DFT results

Calculations on Nb4W2CoAg (R-3m) (on the lattice of Nb4W2CoCu) with r2SCAN meta-GGA yield a calculated band gap of 0.0 eV.
Calculations on Zn$_{4}$SbP$_{3}$Cl$_{4}$ (Cm) with rev-vdW-DF2 yield a calculated band gap of 0.6 eV.
With B1WC, we obtain for MoSiGe (P3$_{2}$12) a calculated band gap of 0.7 eV.
Calculations on Be$_{3}$MgS$_{3}$Se (Pmm2) with B3PW91 yield a calculated band gap of 4.2 eV.
With PBEsol+DMFT, we obtain for Ir$_{2}$FeCr (Pmmm) (+3% equibiaxial strain in (001)) a calculated band gap of 0.0 eV.
With B3PW91, we obtain for Ni$_{3}$Mg$_{2}$O$_{8}$ (C2/m) a calculated band gap of 2.8 eV.
Calculations on Al$_{5}$Cu$_{4}$Rh (C2/m) (+1.5% equibiaxial strain in (010)) with HISS yield a calculated band gap of 0.0 eV.
With PBE0@PBE, we obtain for Mg2GeSiO6 (Cc) a calculated band gap of 6.1 eV.
With DFT-LDA, we obtain for MnCr2O8 (P-3) (spins parallel) a calculated band gap of 0.8 eV.
With r2SCAN meta-GGA, we obtain for Fe$_{3}$Mn$_{13}$ (Amm2) (-2.4% equibiaxial strain in (100)) (remark: doubtful: it relaxed to a cell whose proportions differ from the given one's by over 8%) a calculated band gap of 0.0 eV.
Calculations on CBr2Te4 (Pna21) with r2SCAN0 yield a calculated band gap of 2.1 eV.
With HSE06 hybrid DFT, we obtain for CdScAu (P-62m) a calculated band gap of 0.0 eV.
With optPBE-vdW, we obtain for Hf2MnAu9 (P4/mmm) (on the lattice of Nb2MnAu9) a calculated band gap of 0.0 eV.
With DFT (PBEsol), we obtain for Al$_{3}$Ga$_{2}$P$_{5}$ (R3m) a calculated band gap of 1.4 eV.
With HSE06 hybrid DFT, we obtain for CdH$_{2}$ (Pbcn) a calculated band gap of 2.0 eV.
With DSH, we obtain for RbHg2AlTe4 (I222) a calculated band gap of 2.1 eV.